DFT results

(001) Ca8PN4 surface (F-43m), film thickness 5.2 Å by GGA-PBEsol → surface energy per unit area 0.5 J/m^2